{"compound": "CdCsAs3O6", "space_group": "No. 146", "method": "LDA", "me* [m0]": 0.93}
{"compound": "GeBi4Te7", "space_group": "No. 164", "system": "uniaxially strained by +2.4% along [11-20]", "method": "rev-vdW-DF2", "me* [m0]": 0.11, "experiment": "GeBi4Te7 (P-3m1): electron mass 0.27 m_e (conductivity mass, strongly degenerate n-type, reflectivity)"}
{"compound": "Sn3HfO8", "space_group": "No. 3", "system": "in the HfTi3O8 lattice", "method": "PBEsol", "me* [m0]": 0.32}
{"compound": "Tl3BrI2", "space_group": "No. 123", "method": "PBE", "remark": "doubtful", "me* [m0]": 0.32}
{"compound": "TaScBa2O6", "space_group": "No. 25", "method": "SCAN", "me* [m0]": 0.51}
{"compound": "β-tridymite silica", "space_group": "No. 194", "system": "+0.8% (10-10) biaxial strain", "method": "PBE+D3(BJ)", "me* [m0]": 0.59, "experiment": "SiO2 (amorphous): electron mass 0.5 m_e (film, tunnelling effective mass, thermally grown thin oxide, Fowler-Nordheim tunnelling)"}
{"compound": "magnesium silicon nitride (MgSiN2)", "space_group": "No. 160", "system": "+1.5% (0001) biaxial strain", "method": "PBE", "me* [m0]": 0.25}
{"compound": "Al2GaScN4", "space_group": "No. 6", "system": "shear strain of +3.6% between the [001] and [010] directions", "method": "PBE", "me* [m0]": 0.31}